Calculated properties

crystal, space group, system, method, calculated electronic band gap [eV]
orthorhombic Al2SrSe4, "Ama2, No. 40", start: r²SCAN, GW (G₀W₀@r2SCAN), 4.61
monoclinic TaCuCs2Se4, "C2, No. 5", -, HSE06, 2.76